harmonic transition-state theory on optB88-vdW//rev-vdW-DF2 run on elementary step Mo((CH3)3CN)2Cl2* → Mo((CH3)3CN)Cl2* + (CH3)3CN* on an O-precovered (11.4 nm⁻²) Mo(110) slab, 1.75 nm² cell (remark: the same calculation in rev-vdW-DF2 missed its lab check on clean surfaces' barriers; the layer has a lower arrangement that the search missed; the layer rearranges into a higher form than its reference, and a lower one may exist; may be too fast, as any rise to the separated fragments isn't counted) finished: decadic logarithm of the reactive sticking coefficient at 300 °C in the absence of blocking by the layer = -0.1
r2SCAN meta-GGA run on amorphous In-Ga-Zn-O (In:Ga:Zn = 1:1:2), Zn atom (with a share of the trapped electrons; neighbours O at 2.03 and 2.06 Å; H at 1.72 Å; nearest metal Zn at 2.42 Å; 1.52 Å from the defect) at an O vacancy with one H 2.4 Å away (charge -1; as H on metal; the missing O was bonded to 1 In, 1 Ga and 2 Zn; the metals nearest to the vacant site are Zn at 1.5 Å, Zn at 1.6 Å, In at 2.0 Å, Ga at 3.0 Å and Ga at 3.6 Å) (remark: such values missed their lab check; a learned potential made the glass; it may ionize in a larger cell; metals trap two of the electrons, and in HSE06 such forms are almost never as stable as charge +1; includes a lasting rearrangement of the glass) finished: zinc-67 quadrupolar coupling C_Q = -11.9 MHz, EFG tensor asymmetry = 0.51
harmonic transition-state theory on RPBE//rev-vdW-DF2 run on decomposition SiBrN(CH3)2* → N(CH3)2* + SiBr* on MoSi2(110) (tetragonal, Mo/Si-terminated) finished: log10 of the forward rate constant in s⁻¹ at 200 °C = 4.3, log10 of the forward rate constant in s⁻¹ at 300 °C = 5.9, log10 of the forward rate constant in s⁻¹ at 400 °C = 7.0, log₁₀(k_−1/s⁻¹), reverse step, per site with θ = 1 for each reacting adsorbate, T = 300 °C = 6.8
DD-RSH-CAM run on zinc-blende CdTe [F-43m], B on Cd's site (remark: this method missed its lab check) finished: max. stable charge state q = 1 e, lowest stable charge state = 0.00 e
r2SCAN with HSE06 band edges run on trigonal NbLiO3, substitutional hafnium impurity at the niobium site (Hf_Nb) (remark: spin-orbit coupling matters here, and is left out; less sure for a partly filled d or f shell; the host's gap is unsure; this method missed its lab check) finished: (+1/−1) transition level above the valence band = 1.15 eV, (+1/−1) transition level below the conduction band = 3.88 eV
PBE0-D3(BJ)/SMD//B3LYP-D4 run on HF2⁻-induced splitting of the Nb–N bond in the oxidized niobium nitride surface model NbO(OH)2-NHNbO(OH)2 under aqueous conditions, 3 further explicit waters, etchant at 1 mol/L, a path on which the metal first binds the new group (remark: this method missed its lab check; the change with temperature is unreliable; the vibrations don't confirm a saddle; the metal has fewer neighbors than in many solids, so may react far more easily than its film; the metal may hold too few waters; ωB97M-V's barriers on metals are below measured ones; forms with a further bridge, which can be much lower, were left out) finished: log10 of the pseudo-first-order Eyring rate constant per bond in s⁻¹ at 80 °C and 1 mol/L etchant = 8.7
r2SCAN meta-GGA run on hexagonal NbSi2 [P6222, no. 180], rhodium diffusion by exchange with a vacancy, on Si's site, paired with a vacancy of Si finished: Bader charge on Rh at the saddle point = -0.96 e, local magnetic moment on Rh in the transition state = 0 Bohr magnetons, V_rel (saddle point) = 4.3 Å^3, d_min(Rh-Si) at the TS = 2.41 Å, d_min(Rh-Nb) at the TS = 2.68 Å
GGA-PBEsol run on supported Ta cluster (4 atoms) on clean TiO2(110) in the rutile structure, unreacted with the surface (remark: the same calculation in r2SCAN+rVV10 missed its lab check; rests on an intact structure that is metastable against reacting with the surface; depends on the slab's thickness) finished: heaped or upright form energy, taken relative to the flat-lying form = 2.37 eV
r2SCAN molecular dynamics run on initially bare cubic TaN(100), then modified (N replaced by O: 1.3 per nm²), recoil ejection of O from the surface, kick along the outward normal to the O atom, which has 1 O-Ta bond to the surface and is outermost, 0.77 nm² cell at 0 K (remark: not checked against measurements; from the kinematics of one elastic head-on hit from behind, so not a sputtering threshold) finished: He ion energy at which the maximum energy transfer equals the threshold recoil energy = 14.0 eV, Ne ion energy at which the maximum energy transfer equals the threshold recoil energy = 9.09 eV, Ar ion energy at which the maximum energy transfer equals the threshold recoil energy = 11.0 eV, Kr ion energy at which the maximum energy transfer equals the threshold recoil energy = 16.7 eV, Xe ion energy at which the maximum energy transfer equals the threshold recoil energy = 23.2 eV, electron beam energy at the knock-on threshold = 61.7 keV
r2SCAN+rVV10 run on a-Ta2O5 surface with OH coverage of 4.7 nm⁻², etch step *Ta + *OH + HI(g) → *Ta-I + H2O(g) (HI turning OH into H2O), at a site with one Ta that starts bonded to O at 1.86, O at 1.90, O at 1.93, O at 1.97, O at 2.16 and O at 2.17 Å, 1.27 nm² cell (remark: one patch of a glass that a learned potential made; the surface is metastable, as it has a lower form) finished: dipole moment change Δμ_z per cell (z pointing out of the surface, after minus before the step, any volatile product removed) = -0.44 e Å
PBEsol with a finer k-mesh on r2SCAN+rVV10 geometries run on a shorted capacitor of polar (Pca21) Hf0.5Zr0.5O2 (111) between Ru(0001) electrodes, 6 cation planes thick, ordered alloy, hcp Ru strained to fit the film, abrupt single-domain model, polarization counted from cubic fluorite, with Pt in place of the metal of the electrode's first plane at its top interface, polarized away from the top interface (remark: the same calculation in HSE06 missed its lab check) finished: electron barrier height for polarization directed away from the interface = 2.04 eV, electron injection barrier at the electrode to which the polarization points = 1.77 eV, hole Schottky barrier height with polarization pointing away from the interface = 1.97 eV, Schottky barrier for holes Φ_Bp (P toward the contact) = 2.25 eV
r2SCAN meta-GGA run on W-doped rutile GeO2 (P42/mnm) with 2.08% of the Ge sites substituted (7.5×10²⁰ cm⁻³), periodic array of neutral dopants, at the undoped r2SCAN lattice, site symmetry mmm, no spin-orbit coupling (remark: not checked against measurements; another form is close in energy, and other methods may prefer it; one dopant per cell can't show mixed charge states; dopant states pin the Fermi level, so the carrier count is an estimate) finished: number of free electrons donated by each dopant atom = 0.11